compound & system & theory & remark & net charge on O from ground-state IAO population analysis [e] \\
\hline
SiO2 (nitrided) on SiC (4H polytype, polar planes) & O atom (bonded to 1 H at 0.97 Å and 2 Si at 1.77 to 1.80 Å; bonded to the added H; 0.9 Å into the amorphous SiO2 from the interface at the Si face (0001) of 4H-SiC) at interstitial H (charge +1; 1.4 Å into the amorphous SiO2 from the interface at the Si face (0001) of 4H-SiC) in a stack & HSE06 hybrid DFT & one small model of the interface & -0.73 \\
amorphous HfO2 on amorphous In3GaZn2O8 & O atom (bonded to 2 Hf at 1.97 to 2.03 Å and 1 Zn at 2.16 Å; 5.2 Å from the defect's centre; 1.3 Å into the amorphous HfO2 from the interface) at an O vacancy with added 2 H (charge +2; 0.4 Å into the amorphous In3GaZn2O8 from the interface) in a stack & HSE06 hybrid DFT & one small model of the interface & -0.84 \\
SiO2 film on the GaN(1-100) substrate & O atom (bonded to 2 Si at 1.66 to 1.85 Å and 1 Ga at 1.93 Å; 4.0 Å from the defect's centre; 0.5 Å into the amorphous SiO2 from the interface) at an O vacancy (charge +2; 1.4 Å into the amorphous SiO2 from the interface) in a stack & HSE06 hybrid DFT & one small model of the interface & -0.82 \\
HfO2/SiO2 dielectric stack on the (001) surface of Si0.75Ge0.25 constrained in plane to the Si lattice constant & O atom (bonded to 1 Si at 1.63 Å and 1 Hf at 1.96 Å with an angle of 128°; 4.2 Å from the defect's centre; 2.0 Å into the amorphous SiO2 from the SiO2/HfO2 interface nearest the channel's upper face) at a Si dangling bond (backed by two Si and one Ge) with added Cl (charge 0; 0.5 Å into the amorphous SiO2 from the Si0.75Ge0.25/SiO2 interface at the channel's upper face) in a stack & HSE06 hybrid DFT & one small model of the interface; the alloy is an ordered stand-in & -0.83 \\
amorphous ZrO2 on an amorphous SiO2 substrate & O atom (bonded to 3 Zr at 1.97 to 2.17 Å; 3.3 Å from the defect's centre; 1.5 Å into the amorphous ZrO2 from the interface) at an O vacancy (charge 0; 2.8 Å into the amorphous ZrO2 from the interface) in a stack & HSE06 hybrid DFT & one small model of the interface; includes a wider rearrangement of the stack; atoms move off their sites & -0.79 \\
amorphous HfO2 on an amorphous Al2O3 substrate & O atom (bonded to 4 Hf at 2.02 to 2.80 Å; 6.0 Å from the defect's centre; 5.5 Å into the amorphous HfO2 from the interface) at an O vacancy (charge -2; 0.5 Å into the amorphous HfO2 from the interface) in a stack & HSE06 hybrid DFT & one small model of the interface; includes a wider rearrangement of the stack & -0.77 \\
SiO2 on Si0.5Ge0.5(001) strained to Si & O atom (bonded to 2 Si at 1.63 to 1.65 Å with an angle of 132°; 3.3 Å from the defect's centre; 1.8 Å into the amorphous SiO2 from the interface) at an O vacancy (charge 0; 0.4 Å into the Si0.5Ge0.5 from the interface) in a stack & HSE06 hybrid DFT & one small model of the interface; the alloy is an ordered stand-in & -0.91 \\
amorphous La2O3 on an amorphous HfO2 substrate & O atom (bonded to 4 La at 2.25 to 3.14 Å; 6.3 Å from the defect's centre; 4.9 Å into the amorphous La2O3 from the other interface) at an O vacancy (charge +1; spin moment 1 μB; 3.5 Å into the amorphous La2O3 from the interface) in a stack & HSE06 hybrid DFT & one small model of the interface & -0.69 \\
SiO2/Ge(001) stack & O atom (bonded to 1 P at 1.61 Å and 1 Si at 1.64 Å with an angle of 140°; bonded to the added P; 0.8 Å into the amorphous SiO2 from the interface) at a Ge dangling bond (backed by two Ge and one O) with P in place of the Ge (charge 0; 0.6 Å into the Ge from the interface) in a stack & HSE06 hybrid DFT & one small model of the interface & -0.83 \\
SiO2/Si(001) stack & O atom (bonded to 1 Si at 1.62 Å and 1 Sb at 1.98 Å with an angle of 135°; bonded to the added Sb; 1.7 Å into the amorphous SiO2 from the interface) at a Si dangling bond (backed by three O) with Sb in place of the Si (charge 0; 3.0 Å into the amorphous SiO2 from the interface) in a stack & HSE06 hybrid DFT & one small model of the interface & -0.93 \\
HfO2 on Si(110) with an interfacial SiO2 layer & O atom (bonded to 3 Hf at 2.00 to 2.43 Å; 2.7 Å from the defect's centre; 4.2 Å into the amorphous HfO2 from the SiO2/HfO2 interface nearest the channel's lower face) at an O vacancy (charge +2; 4.8 Å into the amorphous HfO2 from the SiO2/HfO2 interface nearest the channel's upper face) in a stack & HSE06 hybrid DFT & one small model of the interface; includes a wider rearrangement of the stack & -0.79 \\
amorphous ZrO2 on amorphous Al2O3 & O atom (bonded to 3 Al at 1.81 to 1.83 Å; 2.4 Å from the defect's centre; 3.9 Å into the amorphous Al2O3 from the other interface) at an O vacancy (charge 0; 5.2 Å into the amorphous Al2O3 from the interface) in a stack & HSE06 hybrid DFT & one small model of the interface & -0.89 \\